First-principles data

[r2SCAN meta-GGA] LaNi₃Sn₂ (P-62m, hexagonal): 5d-projected local density of states at the Fermi level per eV per lanthanum atom = 0.70, 4f-projected local density of states at the Fermi level per eV per lanthanum atom = 0.060, 3d-projected local density of states at the Fermi level per eV per nickel atom = 0.59, 5s-projected local density of states at the Fermi level per eV per tin atom = 0.033, 5p-projected local density of states at the Fermi level per eV per tin atom = 0.35